DFT results

Compound	Space group	Case	Theory	Defect formation enthalpy ΔH_f [eV]
Ca3Mg2As2Te2	P-3m1	neutral tellurium vacancy (V_{Te}), in the tellurium-rich limit	r²SCAN+rVV10	4.61
HgCd2Te3	Cc	neutral tellurium vacancy (V_{Te}), in the tellurium-rich limit	r²SCAN+rVV10	1.90
CsBa7Ir12O38	R3	neutral O vacancy, O-rich	r2SCAN meta-GGA	0.21
La5Ag2Sb	I4/mcm	neutral antimony vacancy (V_{Sb}), in the antimony-rich limit	r²SCAN+rVV10	3.60
W3ReC4	P-6m2	neutral carbon vacancy (V_{C}), in the carbon-rich limit	r2SCAN meta-GGA	2.65
Ti2Ni4Pd5Al	P4/mmm	neutral titanium vacancy (V_{Ti}), in the titanium-rich limit	r2SCAN meta-GGA	3.82
Sr2BiAlO6	Fm-3m	neutral O vacancy, O-rich	r2SCAN meta-GGA	1.81
MnTa3O6	C2/m	neutral O vacancy, O-rich	r2SCAN meta-GGA	4.33
Li3VO4	P-43m	neutral oxygen vacancy (Vac_{O}), in the oxygen-rich limit	r²SCAN+rVV10	5.81
Hf3TaN2	Cmcm	neutral nitrogen vacancy (V_{N}), in the nitrogen-rich limit	r2SCAN meta-GGA	3.33
Hg2Cd2TeSe3	C2	neutral mercury vacancy (V_{Hg}), in the mercury-rich limit	r²SCAN+rVV10	1.86
Ba3AuO4	I4/mmm	neutral oxygen vacancy (V_{O}), in the oxygen-rich limit	r²SCAN+rVV10	2.43
ordered Ta1.25Nb0.75C	Pm	neutral carbon vacancy (V_{C}), in the carbon-rich limit	r2SCAN meta-GGA	3.32
BaMgSi	P4/nmm	neutral magnesium vacancy (V_{Mg}), in the magnesium-rich limit	r2SCAN meta-GGA	2.06
half-Heusler ZrNiBi	-	neutral zirconium vacancy (V_{Zr}), in the zirconium-rich limit	r2SCAN meta-GGA	-1.08
ordered Hg0.75Cd0.25Se	Pmn21	neutral selenium vacancy (V_{Se}), in the selenium-rich limit	r²SCAN+rVV10	1.64
Ca3LaH9	P-3m1	neutral lanthanum vacancy (V_{La}), in the lanthanum-rich limit	r2SCAN meta-GGA	5.07
CaMg15Ge16AsN31	P1	neutral germanium vacancy (V_{Ge}), in the germanium-rich limit	r2SCAN meta-GGA	0.15
Zr2Re7N14	C2221	neutral N vacancy, N-rich	r2SCAN meta-GGA	0.58
BaHf4N6	Cmmm	neutral nitrogen vacancy (V_{N}), in the nitrogen-rich limit	r2SCAN meta-GGA	4.01
Ag2Ta4O11	R-3c	neutral oxygen vacancy (V_{O}), in the oxygen-rich limit	HSE06 hybrid DFT	4.48
Li4Ag5CuCd4In10S24	P-4	neutral silver vacancy (V_{Ag}), in the silver-rich limit	r²SCAN+rVV10	0.97
Hf3SnO2(AsO4)4	Cm	neutral oxygen vacancy (V_{O}), in the oxygen-rich limit	r2SCAN meta-GGA	2.31
Mg5PdCd4Si10P20	I-4	neutral Mg vacancy, Mg-rich	r2SCAN meta-GGA	4.08
CaZrN2	R-3m	neutral nitrogen vacancy (V_{N}), in the nitrogen-rich limit	r2SCAN meta-GGA	3.14
Fe3CoAlSi3	R3	neutral iron vacancy (V_{Fe}), in the iron-rich limit	r2SCAN meta-GGA	1.27
Mg21Ti6O26	Fm-3m	neutral oxygen vacancy (V_{O}), in the oxygen-rich limit	r2SCAN meta-GGA	7.02
PtTi15O32	P-4m2	neutral O vacancy, O-rich	r2SCAN meta-GGA	2.27
Y2CdSe4	Cmc21	neutral Se vacancy, Se-rich	r²SCAN+rVV10	3.17
FeIr2Be	Fm-3m	neutral iron vacancy (V_{Fe}), in the iron-rich limit	r2SCAN meta-GGA	2.69
SrAs3	C2/m	neutral strontium vacancy (V_{Sr}), in the strontium-rich limit	r²SCAN+rVV10	3.89
InSiTe3	P-31m	neutral tellurium vacancy (V_{Te}), in the tellurium-rich limit	HSE06+D3	1.89